- MgSiO3 (magnesium metasilicate) (#2), copper on the magnesium site, 1/6 substitution: vdW-DF-C09 M_tot per cell 1 μ_B, maximum site-projected spin moment 0.606 μ_B